First-principles data

## gaseous TiHF3, name: trifluorohydridotitanium
G0W0@ωB97X-D3(BJ)//ωB97X-D3(BJ) results
remark: not checked against measurements
binding energy of occupied level 1 (counted from the highest, with levels of like energy grouped): 12.5 eV
binding energy of occupied level 2 (counted from the highest, with levels of like energy grouped): 15.6 eV
binding energy of occupied level 3 (counted from the highest, with levels of like energy grouped): 15.9 eV
binding energy of occupied level 4 (counted from the highest, with levels of like energy grouped): 16.3 eV
binding energy of occupied level 5 (counted from the highest, with levels of like energy grouped): 16.8 eV
binding energy of occupied level 6 (counted from the highest, with levels of like energy grouped): 36.7 eV

## a-In–Ga–Zn–O with cation ratio In:Ga:Zn = 3:1:1, O atom (bonded to 3 In and 1 Zn; 2.66 Å from the defect) at an O vacancy with one H 4.0 Å away (charge -1; as H on metal; the missing O was bonded to 2 In and 2 Zn; the metals nearest to the vacant site are Ga at 1.6 Å, In at 1.6 Å, Zn at 2.1 Å, Ga at 3.2 Å and Zn at 3.4 Å)
LAK on r2SCAN geometries results
remark: such values missed their lab check; a learned potential made the glass; it may ionize in a larger cell; metals trap two of the electrons, and in HSE06 such forms are almost never as stable as charge +1
quadrupole coupling C_Q of ¹⁷O: 2.99 MHz

## bare Ge(111), with adatoms and rest atoms (2×2), etch step XeF2(g) → 2 F (each on 1 Ge) + Xe (near the surface, with no covalent bond to it) (XeF2 breaking its Xe-F bond), 1.66 nm² surface cell
r2SCAN+rVV10 results
remark: its k-points omit Γ, so the gap may be too wide
highest occupied level of the slab (before the step, relative to vacuum): -4.79 eV
lowest unoccupied level of the slab (before the step, relative to vacuum): -4.20 eV

## Cu2Al3 (P-3m1, No. 164), freestanding nanowire (growth direction [0001], diameter 1.22 nm), 40 atoms per unit cell, composition Al24Cu16
RPBE on rescaled r2SCAN geometries results
remark: this method missed its lab check on elements' work functions
work function: 4.31 eV

## H_i near HfO2/In-terminated InP(001), 4.5 Å into the InP from interface 2, the lower cation-terminated (001) face of InP against HfO2, bonded to 1 H at charge +1, bonded to 1 In at charge -1
HSE06 results
remark: one site in one model; the defect moves or rebonds away from this site; its depth differs with its charge
net spin moment (charge state +1): 0.00 μB
length of the H atom's shortest bond, to H (charge state +1): 0.748 Å
intrinsic atomic orbital (IAO) charge of the H atom (charge state +1): 0.00 e

## clean GaN(10-10) surface, Al atom (bonded to 3 C, and to N of the surface) of intact adsorbed AlEt3, 1.01 nm⁻² coverage
r2SCAN ΔSCF on r2SCAN+rVV10 geometries results
remark: its lab check passed, but had no case like this; its calibration, in a metal, may not carry over; at best metastable, as a reacted form is lower
core-level Al 2p3/2 binding energy (from the vacuum level of the adsorbate-free surface, calibrated to one measured line): 78.02 eV

## additional iridium atom in the amorphous ZnSnO3 matrix, q = -1, midgap Fermi level, mean over the most stable site in each supercell
r2SCAN results
remark: not checked against measurements; a learned potential made the glass; charge or spin leaves the guest in some cells
solution energy (against bulk Ir): 3.57 eV
solution energy (against a free Ir atom): -3.54 eV

## Ti monomer on Fe(100)
RPBE results
remark: the same calculation in r2SCAN+rVV10 missed its lab check on metal adatoms; functionals disagree on its spin
adsorption energy from the free atom (negative if bound): -4.828 eV